Computed values

orthorhombic TiGeO4 in Immm, #71 by DFT-PBE (remark: doubtful: it includes the strain energy of another functional's geometry) → energy of mixing ΔE_mix (reference states: TiO2 and GeO2, both in space group I4/mmm) 3.735 meV per atom